Computed values

Task: estimate the B2GP-PLYP-D3(BJ)//ωB97X-D3(BJ) result for the gas-phase dissociation ZrCl3(OSiMe3) → ZrCl3 + OSiMe3 (remark: not checked against measurements).
Answer: 0 K bond dissociation energy 5.97 eV

Q: What does r²SCAN give for hexagonal wurtzite AlN containing boron on 16.7% of cation sites, arranged as whole columns along [0001] (variable-cell relaxation to zero stress, Al40B8N48 supercell)?
A: The longitudinal acoustic velocity along c (open circuit) is 11.08 km/s.

Task: estimate the rev-vdW-DF2 result for CH3C(CH3)N adsorbed on Cu(111).
Answer: d_min(N–Cu), adsorbate N to surface Cu 1.94 Å, adsorbate C–C bond length 1.50 Å and intramolecular C–N bond length of the adsorbed species 1.29 Å

Task: estimate the RPBE-D3//r²SCAN+rVV10 result for AsH3 adsorbed on hydroxylated rutile SnO2(110), with 4.7 terminal OH and 4.7 bridging OH per nm² (coverage 0.78 per nm², reacted: split into AsH2 (on O) and H (on O), 1 As-H bond opened) (remark: not checked against measurements; electrons probably enter the slab's conduction band, so it's sensitive to the cell and method; depends on the slab's thickness; other products may be lower).
Answer: ΔE_ads, reactive, from the gas phase (exothermic < 0) 0.02 eV